Calculated properties

Q: What does DFT (r2SCAN) give for Nd3CuGeS7 [No. 173] (remark: 4f moments left out)?
A: The magnetic moment is 0.00 Bohr magnetons per atom.